We ran MACE-MPA-0 (machine-learned potential) on FeGeSSe in Pmc21 (remark: not the ground state) and found that its enthalpy of formation is -0.04 eV atom⁻¹.
We ran DFT (PBEsol) on CaCNP in R3m, #160 and found that its lattice parameter along the a axis is 4.048 angstrom, its cell length c is 16.35 angstrom, its ρ_calc is 2.084 g/cm³ and its average nearest-neighbor distance is 1.657 angstrom.